Simulation summary

formula, space group, system, functional, remark, result
alpha-Hf, -, -, PBEsol, doubtful, Fermi velocity averaged over the Fermi surface 3.526 10⁵ m/s
NaCl-type CeO, -, -, PBEsol, -, Fermi velocity averaged over the Fermi surface 1.959 10⁵ m/s
Ag, -, -, WC, -, Fermi velocity averaged over the Fermi surface 14.30 10⁵ m/s
CeMg, Pm-3m, -, MS2, -, Fermi velocity averaged over the Fermi surface 0.873 10⁵ m/s
FeCoPtNi, Pmmm, +1.6% uniaxial strain along [001], PBE, doubtful, Fermi velocity averaged over the Fermi surface 3.550 10⁵ m/s
PdFeCo, I4mm, on the lattice of MnFeCo, PBE, -, Fermi velocity averaged over the Fermi surface 3.003 10⁵ m/s; largest local magnetic moment (spin contribution) 2.399 μB; Drude plasma energy ħω_p averaged over directions 6.349 eV; ab-plane unscreened plasma frequency 6.698 eV; intraband plasma frequency ωp (E ∥ c) 5.585 eV; orientation-averaged ρλ product 6.447 10⁻¹⁶ Ω m²
GePb3, P-4m2, under an applied pressure of 1 GPa, PBE+D3(BJ), doubtful, Fermi velocity averaged over the Fermi surface 5.703 10⁵ m/s
AlCuTa2, Pmmm, -, PW91, doubtful, Fermi velocity averaged over the Fermi surface 3.678 10⁵ m/s
CuNi, P-6m2, -, PBE, -, Fermi velocity averaged over the Fermi surface 3.228 10⁵ m/s
Sb, Pm-3m, -, PBE+D3(BJ), -, Fermi velocity averaged over the Fermi surface 15.77 10⁵ m/s
GaInSe2, P4/mmm, (001)-plane biaxial strain: +4.5%, vdW-DF-cx, doubtful, Fermi velocity averaged over the Fermi surface 7.534 10⁵ m/s; energy difference ΔE with respect to the unstrained lattice 22.52 meV atom⁻¹
CuAl3, Pm-3m, -, PBEsol, doubtful, Fermi velocity averaged over the Fermi surface 12.81 10⁵ m/s
AgCo2Ta, P4/mmm, -, PBEsol, -, Fermi velocity averaged over the Fermi surface 4.273 10⁵ m/s; Hill shear modulus 108.0 GPa; VRH-averaged elastic modulus E 280.3 GPa; elastic stiffness c11 352.9 GPa; elastic stiffness c12 139.0 GPa; elastic stiffness c13 196.5 GPa
fluorite-type H2Ti, -, -, PBE, -, Fermi velocity averaged over the Fermi surface 1.896 10⁵ m/s
1T-Se2Ti, -, -, PBE+D3(BJ), doubtful, Fermi velocity averaged over the Fermi surface 4.187 10⁵ m/s
BiHgMg, F-43m, -, r2SCAN+D3(BJ), doubtful, Fermi velocity averaged over the Fermi surface 8.202 10⁵ m/s
MnCoPdNi, Pmmm, +1% biaxial strain in the (001) plane, PBEsol, doubtful, Fermi velocity averaged over the Fermi surface 2.415 10⁵ m/s
In3Mg, P4/mmm, relaxed from Cmmm, LDA, doubtful, Fermi velocity averaged over the Fermi surface 9.608 10⁵ m/s
EuGeN2, P3m1, uniaxially strained by +2.4% along [1-100], PBEsol, -, Fermi velocity averaged over the Fermi surface 0.945 10⁵ m/s; largest local magnetic moment (spin contribution) 6.363 μB; energy difference ΔE with respect to the unstrained lattice 1.140 meV atom⁻¹; uniaxial stress (tension positive) 0.935 GPa
B2 CoFe, Pm-3m, -, PBE, doubtful, Fermi velocity averaged over the Fermi surface 3.431 10⁵ m/s
HfN, P63/mmc, uniaxially strained by +1.2% along [0001], PBEsol, doubtful, Fermi velocity averaged over the Fermi surface 5.101 10⁵ m/s
BiIPdPt, P3m1, -, r²SCAN, doubtful, Fermi velocity averaged over the Fermi surface 5.152 10⁵ m/s
InSn3, Fm-3m, +1.6% uniaxial strain along [111], PBEsol, doubtful, Fermi velocity averaged over the Fermi surface 10.52 10⁵ m/s
ThZn2, P6/mmm, constrained to the ThNi2 lattice, rVV10, doubtful, Fermi velocity averaged over the Fermi surface 3.434 10⁵ m/s